Simulation summary

| Crystal | Symmetry | Case | Method | Theoretical band gap [eV] |
|---|---|---|---|---|
| Ir₂In₅ | C2/c, No. 15 | - | HSE06 | 0.00 |
| ZrTiS4 | P2/m | +3% biaxial strain in the (100) plane, other dimensions held | rev-vdW-DF2 | 0.29 |
| SrCuSb | P6₃/mmc, No. 194 | in the CaCuSb lattice | HSE06 | 0.29 |
| Ag₂In₂GaSn₃ | C222, No. 21 | under biaxial strain of -1% in the (100) plane | r2SCAN | 0.00 |
| Fe₂Co₅Ni | I4/mmm, No. 139 | uniaxial strain ε = -2% along [001] | PBEsol+DMFT | 0.00 |
| Sr₈AuN₄ | R3̄m, No. 166 | +3.6% shear, axes [112̄0] and [0001] | r2SCAN | 0.00 |
| Au₂HgSiSe₄ | I4̄2m, No. 121 | - | SCAN | 0.00 |
| Sb₄Te₄Se₃S | P1, No. 1 | uniaxial strain ε = -2% along [010] | HSE06 | 0.00 |